Calculated properties

Ag2 Al2 Mg1 (space group C2/m, No. 12)
functional: r²SCAN
shear modulus: 28.7 GPa
Young's modulus: 77.2 GPa
Poisson ratio: 0.35
density: 5.61 g/cm³
hydrostatic bulk modulus: 81.5 GPa
universal anisotropy index: 3.3

Ge1 Rb2 S3 (space group C2/m, No. 12)
functional: r2SCAN+rVV10
shear modulus: 7.1 GPa
Young's modulus: 19.0 GPa
Poisson ratio: 0.34
density: 3.14 g/cm³
hydrostatic bulk modulus: 19.7 GPa
universal anisotropy index: 8.1

B1 Se2 (space group P2$_1$/c, No. 14)
functional: r2SCAN+rVV10
shear modulus: 10.0 GPa
Young's modulus: 24.9 GPa
Poisson ratio: 0.25
density: 3.90 g/cm³
hydrostatic bulk modulus: 13.5 GPa
universal anisotropy index: 3.4

Fe4 Hf2 Sc1 Si4 (space group C2/m, No. 12)
functional: r²SCAN
shear modulus: 101 GPa
Young's modulus: 247 GPa
Poisson ratio: 0.22
density: 7.63 g/cm³
hydrostatic bulk modulus: 146 GPa
universal anisotropy index: 0.15

Si1 Sn2 Ta5 (space group I4/mcm, No. 140)
functional: r²SCAN
shear modulus: 97.0 GPa
Young's modulus: 249 GPa
Poisson ratio: 0.28
density: 13.6 g/cm³
hydrostatic bulk modulus: 192 GPa
universal anisotropy index: 0.22

Y$_2$CH$_2$ (space group P-3m1, No. 164)
functional: r²SCAN
shear modulus: 70.7 GPa
Young's modulus: 171 GPa
Poisson ratio: 0.21
density: 4.56 g/cm³
hydrostatic bulk modulus: 98.5 GPa
universal anisotropy index: 0.07

Ca1 Pd1 Rh1 Sn2 (space group P4/nmm, No. 129)
functional: r²SCAN
shear modulus: 30.2 GPa
Young's modulus: 81.8 GPa
Poisson ratio: 0.36
density: 7.45 g/cm³
hydrostatic bulk modulus: 93.9 GPa
universal anisotropy index: 0.22

Ca6 Rh1 Sb2 (space group P-62m, No. 189)
functional: r2SCAN+rVV10
shear modulus: 24.5 GPa
Young's modulus: 61.5 GPa
Poisson ratio: 0.26
density: 3.73 g/cm³
hydrostatic bulk modulus: 41.8 GPa
universal anisotropy index: 0.05

Ag1 Al7 (space group R-3m, No. 166)
functional: r²SCAN
shear modulus: 42.2 GPa
Young's modulus: 111 GPa
Poisson ratio: 0.31
density: 3.83 g/cm³
hydrostatic bulk modulus: 96.3 GPa
universal anisotropy index: 0.01

Ge1 S2 Sc4 Se1 (space group P2/m, No. 10)
functional: r²SCAN
shear modulus: 61.4 GPa
Young's modulus: 151 GPa
Poisson ratio: 0.23
density: 4.27 g/cm³
hydrostatic bulk modulus: 91.3 GPa
universal anisotropy index: 0.45

Fe1 Ni2 (space group I4/mmm, No. 139)
functional: r²SCAN
shear modulus: 89.7 GPa
Young's modulus: 235 GPa
Poisson ratio: 0.31
density: 8.76 g/cm³
hydrostatic bulk modulus: 204 GPa
universal anisotropy index: 1.2
experimental value: Fe1 Ni2 (awaruite, Pm-3m): density = 8.1 g/cm³ (natural mineral, specific gravity, minor Co, S and SiO2)

Rh2 Ti3 V1 (space group Cmmm, No. 65)
functional: r²SCAN
shear modulus: 76.3 GPa
Young's modulus: 201 GPa
Poisson ratio: 0.31
density: 7.54 g/cm³
hydrostatic bulk modulus: 180 GPa
universal anisotropy index: 0.19

Br2 Cu1 (space group C2/m, No. 12)
functional: r2SCAN+rVV10
shear modulus: 11.1 GPa
Young's modulus: 28.3 GPa
Poisson ratio: 0.27
density: 4.93 g/cm³
hydrostatic bulk modulus: 16.5 GPa
universal anisotropy index: 3.2
experimental value: density = 4.72 g/cm³ (298 K)

Zr2CrPd (space group P4/mmm)
functional: r²SCAN
shear modulus: 45.9 GPa
Young's modulus: 122 GPa
Poisson ratio: 0.32
density: 7.79 g/cm³
hydrostatic bulk modulus: 115 GPa
universal anisotropy index: 0.42

La2 N1 Sn1 (space group Cccm, No. 66)
functional: r2SCAN+rVV10
shear modulus: 16.4 GPa
Young's modulus: 43.1 GPa
Poisson ratio: 0.32
density: 5.97 g/cm³
hydrostatic bulk modulus: 35.9 GPa
universal anisotropy index: 2.4

Ir3 Pd1 Si4 Sr2 (space group P-4m2, No. 115)
functional: r²SCAN
shear modulus: 36.2 GPa
Young's modulus: 100 GPa
Poisson ratio: 0.38
density: 9.05 g/cm³
hydrostatic bulk modulus: 138 GPa
universal anisotropy index: 1.2